Computed values

We ran r²SCAN+U+rVV10 shifted to the HSE06 gap on K2MoBr4F2 (#69) and found that its zero-frequency electronic refractive index is 1.87, its optical dielectric constant is 3.49, its refractive index at a wavelength of 589 nm is 1.94, its long-wavelength refractive-index anisotropy is 0.209, its birefringence Δn at 589 nm is 0.272 and its optical absorption edge at 1 μm⁻¹ (direct transitions only) is 2.84 eV.
We ran r²SCAN on Y2PdZn (#123) and found that its formation energy is -0.64 eV/atom.